DFT results

compound	symmetry	case	functional	remark	hole conductivity effective mass (directional harmonic mean) [mₑ]
Ba2LuScAu2Te6	C2/m	-	GGA-PBEsol	doubtful: the gap is so narrow that the bands may be inverted	0.231
bismuth thiochloride (BiSCl)	#62	on the lattice of BiSBr	r2SCAN+D3(BJ)	-	0.958
Cs2PbCl2At2	#139	-	SCAN	-	0.815
C4H3OsO4P	#9	-	rev-vdW-DF2	doubtful	7.445